First-principles data

compound; space group; case; theory; formation energy at the VBM for charge state 0 [eV]
ZnAs (zinc monoarsenide); Pbca; phosphorus at the arsenic position (P_As), under the most favorable growth conditions for the defect; r2SCAN with HSE06 band edges; 0.15